Simulation summary

When an O vacancy with added H and OH near the interface of SiO2 on Si(001) (model 2) (distance from interface 1 into the Si: 0.8 Å) is calculated with r²SCAN (remark: one site in one model; this method missed its lab check), the Si-H bond length (charge state 0) is 1.464 Å, the harmonic Si-H stretch wavenumber (charge state 0) is 2364 cm-1, the anharmonic Si-H stretch wavenumber (charge state 0) is 2315 cm-1, the harmonic Si-D stretch wavenumber (charge state 0) is 1701 cm-1 and the anharmonic Si-D stretch wavenumber (charge state 0) is 1675 cm-1.